DFT results

When a neutral vacant titanium site (Va_Ti) (site 2 of 2) in SnTi2Sr2BaO9 (P3m1, #156) (30 atoms/cell) is calculated with DFT (PBE), the mean outward shift of the defect site's first shell of neighbours is 0.172 Å and the largest shift of a host atom is 0.568 Å.